Simulation summary

Calculations on a surface O atom (bonded to H and Zn, and to In of the adsorbate; accepting an H bond from O; 0.1 Å above the adsorbate-free surface's top heavy atom) beside the adsorbed product of the step O-H* + InMe3 → O-InMe2* + CH4 on hydroxylated wurtzite ZnO(10-10) bearing terminal OH, bridging OH and H2O at 3.0, 3.0 and 3.0 per nm² respectively (surface coverage 0.75 nm⁻²) with r²SCAN+rVV10 (remark: the product may have lower forms) yield a bond length d(O-H) of 0.97 Å, a bond length d(O-Zn) of 1.96 Å, a bond length between surface O and adsorbate In of 2.24 Å and a d(H···A) of the H-bond accepted from O of 1.87 Å. Calculations on a surface O atom (bonded to H and Zr; accepting an H bond from O; 0.4 Å above the adsorbate-free surface's top heavy atom) beside intact adsorbed EtCOOH on hydroxylated monoclinic ZrO2 (-111) facet with 4.5 μ-OH groups per nm² (surface coverage 0.75 nm⁻²) with r²SCAN+rVV10 (remark: at best metastable, as a reacted form is lower; a bond of the surface opens) yield a bond length d(O-H) of 0.96 Å, a bond length d(O-Zr) of 2.13 Å and a d(H···A) of the H-bond accepted from O of 1.33 Å.